First-principles data

the reaction SiCl3OH* → SiCl2OH* + Cl* on Ru/Si-terminated CsCl-type RuSi(110)
functional: RPBE//rev-vdW-DF2
remark: the reactant is unbound in this method, so this means little
transition-state energy relative to the adsorbed reactant: 0.91 eV

O-site N dopant in amorphous InGaZnO (In/Ga/Zn = 1/1/4), O site originally coordinated by two Zn (1.90, 1.91 Å) and one In (2.07 Å), Fermi level at the CBM, referenced to ½N₂ and ½O₂
functional: HSE06
remark: a learned potential made the glass; not checked against measurements, and a related check on crystals missed; one site in one model; may include the glass's own relaxation; includes a lasting rearrangement of the glass
formation energy at charge +1: 5.67 eV

a-HfO₂ with a surface OH coverage of 6.7 per nm², reaction O-[C3H9Si]* + MoCl5 → O-MoCl4* + [C3H9Si]Cl at a full inhibitor layer of (dimethylamino)trimethylsilane (bound by SiMe3(NMe2) + H* → SiC3H9* + C2H7N; 2.5 per nm²), less one molecule per cell,, slab cell with a surface area of 1.19 nm²
functional: rev-vdW-DF2//r²SCAN+rVV10
remark: not checked against measurements; one patch of a glass that a learned potential made; other bonds change too
transition-state energy relative to the separated reactants: 0.35 eV
energy barrier with respect to the adsorbed state: 2.17 eV
reaction energy from the separated reactants to the adsorbed products: -1.86 eV
reaction energy between isolated reactants and isolated products: -1.24 eV

gas-phase dissociative electron attachment e⁻ + Zr(NEtMe)3 → Zr(NEtMe)2⁻ + NEtMe
functional: r²SCAN-D4//ωB97X-D3(BJ)
remark: not checked against measurements
thermochemical threshold at 0 K: 3.31 eV

amorphous InGaZnO4 (cooled at 270 K/ps), In atom (bonded to 6 O at 2.07 to 2.35 Å), defect-free, quenched sample 1
functional: r2SCAN
remark: such values missed their lab check, which had only other elements; a learned potential made the glass
¹¹⁵In NQCC (C_Q): -297 MHz
EFG asymmetry parameter η: 0.66

Co(0001) with an adatom, added Co atom (originally bonded to 3 Co) carrying 2 PF3, A = 1.31 nm² per surface cell
functional: r²SCAN+rVV10
remark: a state may be metastable
Bader charge q of the cobalt atom: 0.01 e
overall QTAIM (Bader) charge of the ligands: -0.18 e
outward displacement Δz of the cobalt atom: 0.11 Å
shortest bond length between the Co atom and the surface: 2.26 Å
remaining back-bond count of the Co atom to the surface: 3

a-In–Ga–Zn–O with cation ratio In:Ga:Zn = 4:2:3, In atom (neighbours O at 2.06, 2.09, 2.25 and 2.49 Å; H at 1.82 Å; nearest metal Zn at 3.28 Å; 1.82 Å from the defect) at interstitial H (charge -1; as H on metal; nearest metals In at 1.8 Å, In at 2.0 Å, Ga at 2.8 Å, Zn at 3.3 Å and Zn at 3.4 Å)
functional: HSE06 on r²SCAN geometries
remark: such values missed their lab check, which had only other elements; a learned potential made the glass; usually not the lowest form at this charge; includes a lasting rearrangement of the glass
¹¹⁵In NQCC (C_Q): 346 MHz
EFG asymmetry parameter η: 0.67

rutile SnO₂, F substituting for O, charge +1, atom: O with 3 Sn at 2.04 to 2.11 Å and 1 F at 2.60 Å, 2.6 Å from the defect
functional: PBEsol ΔSCF on r²SCAN geometries
remark: such values missed their lab check
O 1s core-level shift relative to the perfect crystal: 0.68 eV